binary-encounter-Bethe (BEB) theory on Hartree-Fock orbitals with an ωB97M-V threshold predicts that gaseous IF (name: iodine monofluoride) (remark: not checked against measurements) has a 12 eV total electron ionisation (EI) cross-section of 0.499 Å², a 15 eV total electron ionisation (EI) cross-section of 1.40 Å², a 20 eV total electron ionisation (EI) cross-section of 2.62 Å², a 30 eV total electron ionisation (EI) cross-section of 4.32 Å², a 50 eV total electron ionisation (EI) cross-section of 5.58 Å² and a 70 eV total electron ionisation (EI) cross-section of 5.78 Å². binary-encounter-Bethe (BEB) theory on Hartree-Fock orbitals with an ωB97M-V threshold predicts that gaseous CCl2 (name: dichloromethylene) (remark: not checked against measurements) has a 12 eV total electron ionisation (EI) cross-section of 0.255 Å², a 15 eV total electron ionisation (EI) cross-section of 0.940 Å², a 20 eV total electron ionisation (EI) cross-section of 2.70 Å², a 30 eV total electron ionisation (EI) cross-section of 5.26 Å², a 50 eV total electron ionisation (EI) cross-section of 7.38 Å² and a 70 eV total electron ionisation (EI) cross-section of 7.82 Å².